| Compound | Space group | System | Theory | Remark | Result |
|---|---|---|---|---|---|
| a free-standing (011) film of 8 cation layers cut from monoclinic (P21/c) HfO2 | - | with 1 HF taken up on each face per 37 Å² cell | PBEsol on r2SCAN+rVV10 geometries | not checked against measurements; sensitive to the arrangement of H | magnitude of the vacuum-level offset between the two faces 0.00 eV |
| gaseous CF3C≡CF⁺ | - | doublet, cation of: tetrafluoropropyne | ωB97X-D3(BJ) | - | lowest net atomic charge on F from Hirshfeld population analysis 0.00 e; maximum F partial atomic charge (Hirshfeld) 0.19 e; lowest net atomic charge on C from Hirshfeld population analysis 0.16 e; maximum C partial atomic charge (Hirshfeld) 0.36 e; lowest Hirshfeld spin population among the fluorine atoms 0.00; highest F Hirshfeld spin population 0.11 |
| PdGe | #62 | slip along [001] on the (010) plane, interplanar spacing at the slip plane 1.78 Å, lattice parameters b < a < c | DFT-r2SCAN | - | magnitude of the slip vector 6.281 Å |
| amorphous multicomponent oxide with In, Ga and Zn cations in a mole ratio of 1:1:2 | - | O atom (bonded to 1 In, 1 Ga and 2 Zn; 2.96 Å from the defect) at an O vacancy holding one H (charge +1; as H on metal; the missing O was bonded to 1 Ga and 2 Zn; nearest metals Zn at 1.7 Å, Zn at 1.8 Å, Ga at 2.6 Å, Zn at 3.1 Å and Ga at 3.2 Å) | HSE06 on r2SCAN geometries | such values missed their lab check; a learned potential made the glass | electric quadrupole coupling constant C_Q of the O-17 nucleus 3.15 MHz |
| hydroxylated monoclinic ZrO2(-111) with 4.5 bridging OH nm⁻² | - | reaction O-H* + HfCp(NMe2)3 → O-Hf(C5H5)(NMe2)2* + HNMe2 (HfCp(NMe2)3 = (cyclopentadienyl)tris(dimethylamido)hafnium), surface cell area 1.33 nm², p = 10 Pa | transition-state theory on r2SCAN+rVV10 | this method missed its lab check on sticking probabilities; a lower, reacted state exists; includes a rearrangement of the surface | Arrhenius activation energy at 250 °C, relative to the adsorbed state 0.03 eV; log10 of the prefactor of the reaction from the adsorbed state in s⁻¹ at 250 °C 13.1; log10 of the surface reaction rate constant relative to the adsorbed state, k in s⁻¹, T = 250 °C 12.8 |
| water-induced Si–O bond scission in aqueous Si(OSiH3)3-OSiH3 (a molecular model of SiO2) | - | pure water, 3 explicit water molecules added, via the associative pathway | ωB97M-V/SMD//B3LYP-D4 | this method missed its lab check; in ωB97M-V/SMD it lies below a neighboring minimum, so is no barrier from that side | Gibbs free energy of the first transition state (Si-O bond formation) relative to the separated reactants at 25 °C 58.3 kJ mol⁻¹; ΔG of TS2 vs. separated reactants (H transfer, 25 °C) 83.6 kJ mol⁻¹; Gibbs energy ΔG at 25 °C of transition state 3 (silicon–oxygen bond cleavage accompanied by hydrogen transfer) referenced to infinitely separated reactants 80.2 kJ mol⁻¹ |
| doubly H-occupied O vacancy in amorphous indium zinc oxide (In/Zn = 1/1) | - | averaged across sites | HISS + transition-state theory with r2SCAN prefactors | a learned potential made the glass; not checked against measurements; a larger cell would probably lower r2SCAN's barrier at most sites | log10 of the lowest-barrier hop rate per second, two H on metals → H2, charge 0, 100 °C -5.1; log10 of the lowest-barrier hop rate per second, two H on metals → H2, charge 0, 250 °C 0.0; log10 of the lowest-barrier hop rate per second, two H on metals → H2, charge 0, 400 °C 2.9 |
| amorphous MoO3 with 4.1 × 10¹⁴ OH/cm² (model of Mo native oxide) | - | reaction MoCp2H2 → MoH(C5H5)2* + H* (MoCp2H2 = bis(cyclopentadienyl)dihydridomolybdenum), surface cell area 1.46 nm² | rev-vdW-DF2//r2SCAN+rVV10 | not checked against measurements; one patch of a glass that a learned potential made | adsorbed-product state energy with respect to the isolated reactants -0.81 eV |
| GaP | #216 | 1/2[1-10](111) slip, shuffle set, free-hole concentration of 10×10²⁰ cm⁻³ | PBEsol on r2SCAN geometries | not checked against measurements | γ_usf with in-plane atomic positions held fixed and relaxation along the plane normal 1333 mJ/m² |
| the gas-phase reaction Ni(CO)3(NCMe) → Ni(CO)3 + MeCN | - | NCMe: acetonitrile | a collision-limit estimate on ωB97M-V//PBE0-D3(BJ) | not checked against measurements; unsure, as CCSD(T) disagrees | maximum possible log10 k∞ at 200 °C, k∞ in s⁻¹ 11.9; maximum possible log10 k∞ at 300 °C, k∞ in s⁻¹ 12.8 |
| wurtzite ZnO with 25% Cd on the cation sublattice | - | (0001) film, biaxial strain ε = +3%, one quasi-random cation arrangement in a Zn36Cd12O48 cell | DFT-PBEsol | not checked against measurements; the gap is narrow, which makes responses unsure | thickness-extensional coupling factor squared, k_t² 18.8 % |
| SrTiO3 perovskite with 1 Ca on Ti sites and 1 oxygen vacancy per 8 f.u. | - | zero-stress geometry in P1, lowest-energy atomic arrangement found, axes chosen so that apc ≤ bpc ≤ cpc | DFT (LDA) | not checked against measurements | a-axis lattice constant 3.872 Å; cell parameter along the b axis 3.897 Å; lattice constant c 3.906 Å; cell volume per formula unit 58.94 Å3; average inter-octahedral bond angle at the shared anions 166.7 degrees; max. cell-angle deviation from 90° 0.5 degrees |
| CH2NH2(ads) on RuAl(100) with Al termination | - | - | rev-vdW-DF2 | this method missed its lab check | energy of formation from CH4(g), NH3(g) and H2(g) 0.15 eV |
| Ga dangling bond (backed by three As) with added H near the interface of HfO2 on GaAs(110) | - | 0.9 Å deep in GaAs from interface 2, the bottom (110) face of GaAs in contact with HfO2 | HISS | one site in one model; shallow levels aren't counted; a lower structure may be missing | stable charge state across the GaAs band gap 0.00 e |
| aqueous-phase Si–H bond breaking induced by OH⁻ in the SiH(GeH3)F–H cluster representing SiGe | - | 3 additional explicit water molecules, 1 M etchant, associative mechanism | DLPNO-CCSD(T)/CBS//B3LYP-D4 plus ωB97M-V/SMD solvation | this method missed its lab check; no saddle was found, so a constrained structure stands in for it | free energy of the second transition state (Si–H bond breaking) relative to the isolated reactants at 25 °C 39.3 kJ mol⁻¹ |
| NbSi2 | P6222 | free-standing 0.22 nm thick (0001) film, 1 atomic layer, in a competing nonmagnetic state | PBEsol on rescaled r2SCAN geometries | - | energy per 3-atom cell relative to the spin state with moments of up to 1.14 μB summing to 1.14 μB 0.094 eV |
| reaction GeHBr(g) + e⁻ → GeBr⁻(g) + H(g) | - | - | ωB97M-V//ωB97X-D3(BJ) | not checked against measurements | thermochemical onset at 0 K 1.43 eV |
| gas-phase addition MoO2(acac)2 + NH3 → MoO(acac)2(NH2)(OH) | - | acac: acetylacetonate | r2SCAN-D4//ωB97X-D3(BJ) | not checked against measurements | enthalpy change from reactants to products at 298 K 57.5 kJ mol⁻¹ |
| single Mo atom on suspended monolayer h-BN with a B monovacancy, 4% biaxial tension applied | - | relaxed adsorption geometry | r2SCAN+rVV10 | - | q_Bader(Mo) 1.45 e; Hirshfeld-partitioned spin magnetization on Mo 2.55 μB; net magnetic moment (spin) 3 μB; minimum Mo–N distance 1.95 Å |
| a single Cu adatom on one layer of pseudomorphic Ru on Mo(110) | - | - | RPBE | not checked against measurements; the added element's arrangement is assumed | lowest-barrier direction's hop activation energy 0.447 eV; adatom migration barrier for hopping in the second most favourable direction 0.447 eV; Ea (exchange mechanism, adatom with surface atom) 0.953 eV |
| gas-phase dissociative electron attachment e⁻ + Sn(O)Me → SnMe + O⁻ | - | - | B2GP-PLYP-D3(BJ)//ωB97X-D3(BJ) | not checked against measurements | thermochemical onset at 0 K 2.11 eV |
| Cu | #225 | pair of substitutional silicon (replacing copper) and interstitial boron atoms, 108-atom host supercell | DFT-r2SCAN | - | Si–B distance in the lowest-energy configuration found 4.05 Å |
| amorphous-like RuO2 layer on Ru(0001) with 3.8 surface OH per nm² (modelling Ru's native oxide) | - | full inhibitor layer of acetylacetone (enol) (bound by Hacac + OH* → C5H7O2* + H2O), 1.57 nm² supercell, coverage of 2.5 molecules/nm² | RPBE//r2SCAN+rVV10 | r2SCAN+rVV10 missed its lab check on layers' densities and losses; its electronic state is in doubt; one patch of a glass that a learned potential made; sensitive to the site | mean ΔE_rxn per molecule 0.54 eV; ΔE for re-adding the most weakly bound molecule to the layer 0.93 eV |
| wurtzite AlN | - | (0001) film at +2% biaxial strain, single domain | DFT (LDA) | not checked against measurements | elastic stiffness constant C11 361 GPa; elastic stiffness constant C12 116 GPa; elastic stiffness constant C13 111 GPa; elastic stiffness constant C33 308 GPa; elastic stiffness constant C44 123 GPa |